At the HSE06-D3(BJ)//r2SCAN+rVV10 level, the reaction OH* + Si(nBu)(OH)3 → C4H11O3Si* + H2O (Si(nBu)(OH)3 = butyltrihydroxysilane) on methylated amorphous SiO2 (a model of SiOCH), with 2.8 Si-CH3 and 1.4 OH per nm² (1.45 nm² cell) (remark: not checked against measurements; one patch of a glass that a learned potential made; the slab may have a lower form) shows a reaction energy before product desorption, relative to the separated reactants of -1.03 eV, a ΔE_rxn (separated reactants → separated products) of -0.75 eV and a by-product desorption energy of 0.28 eV.